Calculated properties

r2SCAN+rVV10, under hydrostatic pressure predicts that SrTa2Cl12 (strontium tantalum chloride) (I-42d, #122) has a bulk modulus B under hydrostatic conditions of 13 GPa.

r2SCAN, under hydrostatic pressure gives Li4P2S6 (P-31m) a bulk modulus B under hydrostatic conditions of 39 GPa.